crystal & symmetry & method & remark & formation enthalpy [eV atom⁻¹] \\
\hline
NaBaAlH6 & F-43m & DFT-LDA & doubtful: it includes the strain energy of another functional's geometry & -0.43 \\
orthorhombic Ga3P2As & C222 & PBEsol+D3 & doubtful: it includes the strain energy of another functional's geometry & -0.36 \\
rhombohedral SrSnTe2 & R-3m & DFT (PBEsol) & - & -0.96 \\
tetragonal Pb2LaNbO6 & I4/m & DFT-LDA & doubtful: it includes the strain energy of another functional's geometry & -2.47 \\
tetragonal Sc5Co4Pd & P4/mmm & r2SCAN meta-GGA & - & -0.39 \\
monoclinic ordered PbSe1.5S0.5 & Pm & r2SCAN meta-GGA & - & -0.37 \\
rhombohedral MnVF6 & R-3 & r²SCAN+rVV10 & doubtful: it includes the strain energy of another functional's geometry & -3.11 \\
rhombohedral LaCuSeTe & R-3m & r2SCAN meta-GGA & - & -1.29 \\
hexagonal TiRhSn & P63/mmc & PET-OMAD-S (machine-learned potential) & - & -0.65 \\
tetragonal Ga4NPAs2 & P-4m2 & DFT (PBEsol) & - & -0.21 \\
trigonal Ge2SSe2Te & P3m1 & RPA@r²SCAN & - & -0.08 \\
monoclinic BePb2Sn3Te6 & C2/m & PET-OMat-S (machine-learned potential) & - & -0.23 \\
SnGe & P4/nmm & RPA@r²SCAN & doubtful: it includes the strain energy of another functional's geometry & 0.34 \\
trigonal MgLaCu2Zn2 & P-3m1 & HSE06 hybrid DFT & - & -0.23 \\
Sn2TaSe4Te2 & C2/m & rVV10 & - & -0.32 \\
monoclinic GaSi3C3N & Pm & DFT-LDA & doubtful: it includes the strain energy of another functional's geometry & -0.39 \\
HfMo2C3 & P-3m1 & BEEF-vdW & - & -0.27 \\
tetragonal Pt2CoIn & P4/mmm & r2SCAN meta-GGA & - & -0.28 \\
cubic LiMgCuSn & F-43m & DFT (PBEsol) & - & -0.25 \\
tetragonal ZrNb2Al & P4/mmm & r²SCAN+SOC & - & -0.12 \\
rhombohedral Al3B2NAs4 & R3m & MACE-MPA-0 (machine-learned potential) & - & -0.17 \\
monoclinic Bi2TlO4F & C2/m & BEEF-vdW & - & -1.31 \\
La4NiIn3 & Pmm2 & DFT (PBEsol) & - & -0.38 \\
monoclinic Na2La2Se3S & Cm & DFT (PBEsol) & - & -1.76 \\